DFT results

RbKBi2O4 (C2), (100) surface, 9.8 Å film by HSE06 hybrid DFT → mean nearest-neighbour distance 2.220 Å, film thickness t from the outermost nuclear positions 8.793 Å, shortest interatomic distance d_min 2.043 Å
tetragonal Nb₂ZrN (P4/nmm), (100) slab, 9.8 Å thick layer by r2SCAN meta-GGA → mean nearest-neighbour distance 2.293 Å, film thickness t from the outermost nuclear positions 8.291 Å, shortest interatomic distance d_min 1.952 Å
monoclinic BiSb₅Se₆Te₃ (Cm), sheet, 2L by r2SCAN+D3(BJ) → mean nearest-neighbour distance 2.860 Å, height difference Δz between the highest and lowest atoms 17.09 Å, mean interlayer d-spacing 9.906 Å
In3Al2P4Sb (R3m), (11-20) surface, 6.2 Å film by HSE06 hybrid DFT → mean nearest-neighbour distance 2.468 Å, film thickness t from the outermost nuclear positions 4.918 Å, shortest interatomic distance d_min 2.314 Å
tetragonal SnAuMg₂ (P4/mmm), (110) slab, 6.9 Å thick layer by r2SCAN meta-GGA → mean nearest-neighbour distance 2.896 Å, film thickness t from the outermost nuclear positions 5.056 Å, shortest interatomic distance d_min 2.741 Å
CrRaS₂, (001) film, about 9 Å thick, orientation given in the ordered crystal's axes, with selenium in place of the outermost sulfur by DFT (PBEsol) → mean nearest-neighbour distance 2.662 Å, height difference Δz between the highest and lowest atoms 6.550 Å, nearest-neighbor distance between a substituted site and the rest of the film 2.504 Å
triclinic Nb₃TaTi₂ (P-1), (001) slab, 13.8 Å thick layer by r2SCAN meta-GGA → mean nearest-neighbour distance 2.747 Å, film thickness t from the outermost nuclear positions 11.51 Å, shortest interatomic distance d_min 2.712 Å
NpAs2 (P4/nmm), (100) surface, 7.8 Å film by DFT (PBEsol) → mean nearest-neighbour distance 2.702 Å, film thickness t from the outermost nuclear positions 5.973 Å, shortest interatomic distance d_min 2.631 Å